First-principles data

optB88-vdW//rev-vdW-DF2 gives SiF(CH3)2 adsorbed on Ir(111) (remark: the same calculation in rev-vdW-DF2 missed its lab check) a formation energy w.r.t. CH4(g) + SiH4(g) + HF(g) + H2(g) of -2.32 eV.
r2SCAN predicts that Ga-site Ni (Ni_Ga) in cubic GaAs (remark: this charge state isn't settled) has a closest nickel–arsenic distance, charge state 0 of 2.36 Å and a Ni dopant offset from the lattice site at q = 0 of 0.08 Å.
r2SCAN-D4/SMD//B3LYP-D4 predicts that Si(OH)3–N(CH3)2 + H3O⁺(aq) (Si–N acid hydrolysis, SiCN cluster model) (explicit solvation by 3 further H2O, 1 mol dm⁻³ etchant, by an associative mechanism) (remark: this method missed its lab check) has a relative Gibbs energy of the pre-reactive complex (25 °C, separated reactants as zero) of -31.1 kJ/mol, a ΔG‡(TS1) vs. separated reactants (Si–O formation, 25 °C) of -15.2 kJ/mol, a ΔG(INT) vs. separated reactants (adduct, 25 °C) of -23.0 kJ/mol, a G(TS2) − ΣG(isolated reactants) for Si–N bond breaking with 4 H transfers at 25 °C of -5.6 kJ/mol and a G(product complex) − G(separated reactants) at 25 °C of -100.1 kJ/mol.
r2SCAN+rVV10 gives the etch reaction SnF4(s) + 2 pyridine(g) → SnF4(py)2(g) (py = pyridine) of bulk SnF4 (space group I4/mmm) an energy change of the overall reaction per etched atom of -0.64 eV.
r2SCAN gives N-site O (O_N) in β-Si3N4 (space group P6_3/m, No. 176) (nitrogen site having 3 silicon neighbours, mean distance 1.73 Å, excess of spin-up over spin-down worth 0 μB at charge +1 and 1 μB at charge 0) (remark: one charge is never the lowest (negative U); one vibration describes it poorly; from an extrapolated curve; such values missed their lab check) a Huang–Rhys factor in charge state 0, starting from the geometry of charge state +1 of 71.
binary-encounter-Bethe (BEB) theory on Hartree-Fock orbitals with an ωB97M-V threshold predicts that gaseous Hf(OMe)4(AsH3) (name: (arsine)tetramethoxohafnium) (remark: not checked against measurements; Hartree-Fock's electronic state may differ from DFT's) has a Maxwell-averaged electron ionisation rate coefficient ⟨σv⟩ at T_e = 2 eV of 4.6e-16 m³/s, a Maxwell-averaged electron ionisation rate coefficient ⟨σv⟩ at T_e = 3 eV of 4.1e-15 m³/s, a Maxwell-averaged electron ionisation rate coefficient ⟨σv⟩ at T_e = 5 eV of 2.9e-14 m³/s and a Maxwell-averaged electron ionisation rate coefficient ⟨σv⟩ at T_e = 10 eV of 1.6e-13 m³/s.
r2SCAN predicts that an In atom (bonded to 6 O; 3.70 Å from the defect) at an O vacancy holding one H (charge +1; as H on metal; the missing O was bonded to 2 In and 1 Zn; nearest metals In at 1.9 Å, Zn at 2.3 Å, In at 2.6 Å, Ga at 2.9 Å and Ga at 3.3 Å) in amorphous phase of In-Ga-Zn-O with 3:2:1 cation stoichiometry (remark: not checked against measurements; a learned potential made the glass; includes a lasting rearrangement of the glass; without the cell's charged background, about 0.2 eV higher per unit of positive charge; with the core hole its sign may differ) has a ΔE_B(In 1s, initial state) with respect to the pristine-film In average of 0.17 eV and an initial-state In 1s core-level binding energy shift relative to the same atom in the defect-free structure of -0.08 eV.
LAK on r2SCAN geometries predicts that an H atom (neighbours In at 1.89 Å (which has 5 O), In at 2.16 Å (5 O); nearest O at 2.76 and 2.83 Å; H at 1.79 Å) at an O vacancy holding two H (charge +2; as one H on metal and a hydroxyl; the missing O was bonded to 3 In and 1 Zn; nearest metals In at 2.0 Å, In at 2.5 Å, In at 2.6 Å, Zn at 2.6 Å and In at 3.6 Å) in amorphous phase of In-Ga-Zn-O with 5:1:3 cation stoichiometry (remark: such values missed their lab check, which had only other elements; a learned potential made the glass) has a quadrupolar coupling C_Q(²H) of 0.046 MHz and a quadrupolar asymmetry of 0.19.
CCSD(T)//ωB97X-D3(BJ) gives gas-phase negative ion formation via e⁻ + TeH(NCO) → Te(NCO)⁻ + H (remark: not checked against measurements) a thermodynamic energy threshold E_thr at 0 K of 0.08 eV.
PBE0-D3(BJ)//ωB97X-D3(BJ) gives gaseous OsMe (name: methylosmium) (remark: not checked against measurements) an IP_vert of 7.64 eV, an adiabatic ionisation potential (AIP) of 7.68 eV and an EA_vert of 1.03 eV.
B2GP-PLYP-D3(BJ)//ωB97X-D3(BJ) predicts that the gas-phase dissociative ionization e⁻ + SiEt4 → SiEt3 + C2H5⁺ + 2 e⁻ (remark: not checked against measurements) has a thermodynamic energy threshold E_thr at 0 K of 11.77 eV.
scalar-relativistic LDA predicts that a free pair of neutral magnesium and xenon atoms (most stable electronic state found, E = 0 for the dissociated atoms) (remark: not checked against measurements) has a V(r = 3 Å) of 0.208 eV, a V(r = 3.25 Å) of 0.056 eV, a V(r = 3.5 Å) of -0.018 eV, a V(r = 3.75 Å) of -0.047 eV and a V(r = 4 Å) of -0.054 eV.
HSE06 on r2SCAN geometries predicts that an O atom (bonded to 2 Ga and 1 Zn at 1.86 to 1.99 Å) in amorphous phase of In-Ga-Zn-O with 1:3:6 cation stoichiometry (melt-quench model no. 3, without defects) (remark: such values missed their lab check; a learned potential made the glass) has a ¹⁷O NMR quadrupolar coupling parameter C_Q of 5.84 MHz.
HSE06 gives Mg-site Na (Na_Mg) in periclase (MgO) (ground-state configuration in each charge state) (remark: the supercell may bias an open shell's anisotropy; not checked against measurements) a lowest eigenvalue of the elastic dipole tensor in charge state 0 (positive for lattice expansion) of 4.8 eV, a P_2 (q = 0), elastic dipole tensor eigenvalue with P_1 ≤ P_2 ≤ P_3 (positive for expansion) of 6.1 eV and a largest principal value of the elastic dipole tensor in charge state 0 (positive for lattice expansion) of 7.1 eV.
RPBE//rev-vdW-DF2 predicts that CCHCC(ads) on CoAl(110) with Al/Co termination (remark: the same calculation in rev-vdW-DF2 missed its lab check) has a ΔE_f [CH4(g)/H2(g) reference] of 6.61 eV.
scalar-relativistic LDA predicts that a free pair of neutral zinc and rhodium atoms (lowest-energy state found, classical scattering from the repulsive branch, as a function of c.m. collision energy) (remark: not checked against measurements) has a transport cross section at 100 eV of 4.10 Å², a transport cross section at 300 eV of 2.60 Å², a transport cross section at 1000 eV of 1.43 Å² and a transport cross section at 3000 eV of 0.783 Å².
LAK on r2SCAN geometries predicts that an In atom (with a share of the trapped electrons; neighbours O at 2.06, 2.13 and 2.22 Å; nearest metal Zn at 2.92 Å; 5.11 Å from the defect) at interstitial H (charge -1; as a hydroxyl; nearest metals Zn at 2.3 Å, In at 2.6 Å, In at 2.7 Å, In at 2.8 Å and Ga at 2.9 Å) in a-InGaZnO4 (low density, 4.75 g/cc) (remark: such values missed their lab check, which had only other elements; a learned potential made the glass; metals trap two of the electrons, and in HSE06 such forms are almost never as stable as charge +1; includes a lasting rearrangement of the glass) has a C_Q (e²qQ/h) of ¹¹⁵In of 253 MHz and a quadrupolar asymmetry of 0.77.
HSE06 predicts that a single N-for-O substitution in an amorphous oxide with cation composition In:Ga:Zn = 3:1:2 (at an O site originally bonded to Zn at 1.94 Å, Ga at 1.95 Å, Zn at 2.06 Å, In at 2.24 Å, Fermi level at the conduction band minimum, against ½N2 and ½O2) (remark: a learned potential made the glass; not checked against measurements, and a related check on crystals missed; one site in one model; may include the glass's own relaxation) has a defect formation energy E^f[X^q] for q = +1 of 4.91 eV and a defect formation energy E^f[X^q] for q = -1 of 3.44 eV.
HSE06 gives O vacancy in the vicinity of the a-InGaZnO4/a-SiO2 interface (3.1 Å into the amorphous InGaZnO4 from interface 2, total charge 0, reaction: the O vacancy + H2 → 2 H on its cations) (remark: one path at one site in one model; an end point may not be fully relaxed; more than one step, with one saddle converged; not checked against measurements) a transition-state energy relative to the isolated neutral site and gas-phase H2 of 1.34 eV.
r2SCAN ΔSCF on r2SCAN+rVV10 geometries predicts that an O atom (in ClMoO2; bonded to Mo, and to Si and Ti of the surface) of reacted MoO2Cl2 (split into ClMoO2 (on Si and Ti) and Cl (on Ti)) on bare C54-TiSi2(001) (coverage 0.64 per nm²) (remark: not checked against measurements; the thin slab distorts; the surface is metastable, as it has a lower form; other products may be lower) has an O 1s binding energy plus the adsorbate-free surface's work function minus the 1s binding energy of O bonded to Mo in gaseous MoO2Cl2 of -4.11 eV, an O 1s BE shift, initial-state part (adsorbate-free surface WF added, reference: O bonded to Mo in gas-phase MoO2Cl2) of -1.35 eV and a core-hole screening part of the O 1s CLS relative to O bonded to Mo in an isolated MoO2Cl2 molecule, with the pre-adsorption surface work function added to the binding energy of -2.76 eV.
rev-vdW-DF2 gives the band of the bend of SiH bonded to two Cl and Si (the higher in wavenumber of 2 such; one mode per cell) at the reacting site after the step SiH2Cl2(g) → SiHCl2* + H* (at the two atoms of one dimer (bare Si and bare Si)) on clean Si0.25Ge0.75(001)-2×1 (computational cell 2.5 nm² in area) (remark: not checked against measurements; the product may have lower forms) an IR intensity per cell with the field normal to the surface of 0.0 km/mol.
r2SCAN+rVV10 predicts that the reaction O-H* + Ru(tmm)(CO)3 → O-Ru(CO)3(tmm·H)* (Ru(tmm)(CO)3 = tricarbonyl(trimethylenemethane)ruthenium) at a full inhibitor layer of tris(dimethylamino)(methyl)silane (bound by SiMe(NMe2)3 + H* → SiC5H15N2* + C2H7N; 0.7 per nm²) on methylated amorphous SiO2 with 2.8 Si-CH3/nm² and 1.4 OH/nm² (model of SiOCH) (1.45 nm² of surface per supercell) (remark: one patch of a glass that a learned potential made; the slab may have a lower form) has a q_B(reacting O, TS) from Bader charge analysis of -1.43 e, a q_B(reacting H, TS) from Bader charge analysis of 0.51 e, a q_B(reacting Ru, TS) from Bader charge analysis of 1.03 e and a q_B(reacting C, TS) from Bader charge analysis of -0.18 e.
RPBE//rev-vdW-DF2 predicts that Mo(110) with adsorbed cyclo-C(CH)CHCHCHCHCH (remark: the same calculation in rev-vdW-DF2 missed its lab check) has a ΔE_f [CH4(g)/H2(g) reference] of 7.46 eV.
r2SCAN predicts that S substituting for Si at the coincidence interface of Si-terminated CoSi2(111) with bcc Ta(110) (one solute atom per 1.22 nm², matched at 5:8 surface cells, rotated by 24.7°, Ta strained by 0.5% and -1.5%) (remark: not checked against measurements; an idealized interface, with no sites tried inside the Ta; the conductor would break within itself first) has a free surface segregation energy, bulk CoSi2 substitutional site → CoSi2 fracture surface (negative when surface-bound) of -2.03 eV.